First-principles data

With rev-vdW-DF2, we obtain for CH2OH adsorbed on Ir(111) precovered with 1.9 (EtCp) per nm² (1.61 nm² cell) a Bader charge on the adsorbate (net) of -0.16 e, a work function shift upon adsorption of 0.03 eV and an ω_max of the adsorbate (harmonic) of 3354 1/cm.

Calculations on the F-Ca pair (F(O)–Ca(Y)) in cubic Y2O3 (space group Ia-3, #206) (charge -1, spin 1/2, on the Y site with 6 O at a mean 2.28 Å, about C1 symmetry, nucleus: F with 1 Ca at 2.30 Å and 3 Y at 2.34 to 2.42 Å, part of the defect, 2.34 Å from the atom with the most spin) with PBEsol on HSE06 geometries (remark: in a test radical the isotropic part was over 25% off the all-electron value) yield an a_iso(¹⁹F) of 195 MHz and an anisotropic hf coupling A_aniso of ¹⁹F (A∥ = A_iso + 2A_aniso) of 25.4 MHz.

With r2SCAN meta-GGA, we obtain for the H-vacancy pair (H(i)–V(Hf)) in ferroelectric orthorhombic HfO2 (charge -1, C1 symmetry, atom: the defect's H, with 1 O as neighbours) a highest single-atom vibrational wavenumber with all other atoms frozen of 3409 1/cm, a second-highest vibrational wavenumber from the single-atom partial Hessian (all other atoms frozen) of 1004 1/cm and a lowest principal Einstein frequency of the atom with the rest of the lattice held fixed of 540 1/cm.

With LAK on r2SCAN geometries, we obtain for an O atom (neighbours Ga at 1.91 Å (which has 3 O), Zn at 1.92 Å (3 O), Zn at 2.04 Å (4 O), Zn at 2.33 Å (5 O); 3.12 Å from the defect) at an O vacancy holding one H (charge 0; as H on metal; the missing O was bonded to 1 Ga and 2 Zn; nearest metals Ga at 1.8 Å, Zn at 1.9 Å, Zn at 1.9 Å, Zn at 3.2 Å and Zn at 3.3 Å) in amorphous GaZnO_x (Ga/Zn = 1/5) (remark: not checked against measurements; a learned potential made the glass; it may ionize in a larger cell; this form is never the stable one in HSE06) a ¹⁷O a_iso of -92.0 MHz, a smallest-magnitude principal value of the ¹⁷O hyperfine tensor of -80.0 MHz, a principal ¹⁷O hyperfine coupling constant of intermediate magnitude of -80.0 MHz and a principal ¹⁷O hyperfine coupling constant of largest magnitude of -115 MHz.

Calculations on solid Co(phen)(acac)2 (molecular crystal, space group Pbcn, 4 formula units per primitive cell) with rev-vdW-DF2 yield a mean Co–O bond distance of 2.037 Å, a mean Co–N bond distance of 2.113 Å, a minimum intermolecular O–H distance of 2.42 Å, a closest intermolecular H···H contact of 2.15 Å, a minimum intermolecular O–C distance of 3.06 Å and a minimum intermolecular Co–C distance of 4.19 Å.

With DFT (PBEsol), we obtain for the band of the C-C stretch of CH3 bonded to C (mixed with the N-C stretch of CH2 bonded to C and N; the lower in wavenumber of 2 such; 2 modes per cell) at the reacting site after the step N-H* + Hf(NEtMe)4 → N-Hf(NEtMe)3* + HNEtMe on SiO2(101) (α-cristobalite, 4.9 NH2/nm²) (cell area 1.6 nm²) (remark: not checked against measurements; one of several forms of this termination; the product may have lower forms; rough, from few k-points) an infrared intensity per cell, sum of the two in-plane polarizations of 120 km/mol.

Calculations on an O atom (bonded to 1 Ga and 2 Zn; 2.82 Å from the defect) at an O vacancy holding one H (charge +1; as H on metal; the missing O was bonded to 1 Ga and 3 Zn; nearest metals Ga at 1.8 Å, Zn at 2.0 Å, Zn at 2.3 Å, Zn at 3.1 Å and Ga at 3.4 Å) in amorphous GaZnO_x (Ga/Zn = 1/2) with r2SCAN meta-GGA (remark: such values missed their lab check; a learned potential made the glass; includes a lasting rearrangement of the glass) yield a ¹⁷O quadrupole coupling C_Q (eQV_zz/h) of 5.71 MHz and an EFG asymmetry parameter η of 0.36.

With rev-vdW-DF2, we obtain for an ordered monolayer of the carboxylic acid C12H22O2 (R-COOH → RCOO* + H*, R = undec-10-enyl, H* on a surface anion) on bare GaN(10-10) (3.04 molecules per nm², 1 per cell) (remark: this kind of calculation missed its lab check; such tilts were far too large) a polar angle of the tail axis measured from the substrate normal of 58 degrees.

With r2SCAN meta-GGA, we obtain for the Zr-Hf pair (Zr(La)–Hf(La)) in hexagonal La2O3 (space group P-3m1, #164) (minimum-energy configuration at every charge state) (remark: not checked against measurements) a transition level (+2/0) above E_v of 3.78 eV, a dε(+2/0)/dP, referenced to the VBM of 8 meV/GPa and a pressure derivative of the (+2/0) level depth below the conduction-band minimum of -6 meV/GPa.

With optB88-vdW//rev-vdW-DF2, we obtain for SiH2Cl adsorbed on Ru/Si-terminated CsCl-type RuSi(110) precovered with 2.1 tmm per nm² (0.97 nm² cell, tmm: trimethylenemethane) (remark: the same calculation in rev-vdW-DF2 missed its lab check on clean surfaces) an E_f [SiH4(g)/HCl(g)/H2(g) reference] of -2.29 eV and an E_ads − E_ads(clean surface), positive if weaker of -0.15 eV.

Calculations on aniline adsorbed on bare Si(111), with adatoms and rest atoms (2×2) (coverage 0.65 per nm², intact) with r2SCAN+rVV10 yield a slab deformation energy of 0.54 eV, an adsorbate deformation energy of 2.02 eV, an interaction energy of the deformed adsorbate and surface of -3.80 eV and a nonlocal dispersion contribution to the adsorption energy of -0.42 eV.

With LAK with a full core hole on r2SCAN geometries, we obtain for an O atom (neighbours Zn at 1.92 Å (which has 4 O), In at 2.07 Å (6 O), In at 2.09 Å (5 O)) in amorphous In-Zn oxide (In:Zn = 2:1) (defect-free, quenched sample 4, 1 eV broadening, energy scale calibrated to ZnO's measured peak) (remark: such values missed their lab check; a learned potential made the glass) an O K-edge onset energy (σ = 0.25 Mb) of 531.21 eV, an O K-edge XAS centroid (528–548 eV) of 538.40 eV, an O K-edge NEXAFS peak position (1st of 3) of 532.9 eV, a position of the 2nd of 3 oxygen K-edge absorption peaks of 537.6 eV and a photon energy at the 3rd of 3 O K-edge absorption maxima of 543.4 eV.